Formula & Symmetry & Case & Method & Remark & Result \\
\hline
FePdB$_2$ & Imma & - & GGA-PBEsol & - & E$_f$ -0.2 eV/atom \\
fct CoPt & - & -2.25% (001) biaxial strain, out-of-plane dimension fixed & HSE03 & doubtful & ΔE vs. the undeformed cell 18.24 meV atom⁻¹ \\
BaCaPb & P4/nmm & - & GGA-PBEsol & - & E$_f$ -0.6 eV/atom \\
Na2ScInCl6 & R3 & R3 order with 50% unlike pairs & SevenNet-0 (machine-learned potential) & - & VRH shear modulus G 7.24 GPa; aggregate Young's modulus Y (VRH) 19.15 GPa; c$_{11}$ 29.27 GPa; c$_{12}$ 14.88 GPa; c$_{13}$ 12.61 GPa; c$_{33}$ 24.38 GPa \\
Cu$_2$CoI$_4$ & Fmm2 & (001) biaxial strain, ε = +2.25% & r²SCAN & - & energy at which optical absorption first reaches 10 per micrometre 1.299 eV; R(589 nm) 14.74 %; index of refraction n for 589 nm light 2.072; imaginary part of the refractive index at 589 nm 0.532; index of refraction n for 193 nm light 2.528; imaginary part of the refractive index at 193 nm 1.130 \\
PuNTe & P4/nmm & (001) biaxial strain, ε = +3% & HSE & - & computed energy band gap 0.0 eV \\
Na$_2$CuBi$_3$ZrS$_8$ & C2/m & - & HSE & - & average volume per atom 23 A^3/atom \\
Y$_4$Au$_3$Zn & P4/mmm & (001) biaxial strain, ε = -2% & HSE & - & average volume per atom 23 A^3/atom \\
ordered MgMnS$_{1.5}$Se$_{0.5}$ & C2/m & - & GGA-PBEsol & - & total magnetic moment per atom 0.0 Bohr magnetons per atom \\
Na$_2$MgZrSeS$_3$ & P1 & - & HSE & - & average volume per atom 21 A^3/atom \\
KClF$_6$ & R$\bar{3}$m & - & DD-RSH-CAM & - & computed energy band gap 7.2 eV \\
ordered Zn$_{0.4}$Cd$_{0.6}$Se$_{0.1}$S$_{0.1}$Te$_{0.8}$ & P1 & (001) biaxial strain, ε = -1% & r²SCAN & - & maximum first-shell S–neighbour separation r$_{max}$ 2.590 angstrom; ε$_⊥$ (normal to the (001) plane) 1.076 % \\
KVCl$_6$ & F$\bar{4}$3m & - & SevenNet-0 (machine-learned potential) & - & E$_f$ -1.4 eV/atom \\
TaRuCo$_2$ & P4/mmm & -1.2% [100] uniaxial strain & r²SCAN & - & lowest Γ-point phonon frequency excluding acoustic modes (imaginary reported as negative) 143.0 cm-1 \\
ZrRu$_6$Si$_5$ & Cmmm & - & GGA-PBEsol & - & average volume per atom 13 A^3/atom \\
C$_{10}$H$_5$F$_5$Fe & P2$_1$/m & pressurized to 1 GPa & rev-vdW-DF2 & - & computed energy band gap 2.8 eV \\